First-principles data

Tl5Po2Cl (I4/mcm) was studied in r2SCAN+rVV10, where its atomic volume equals 33 A^3/atom.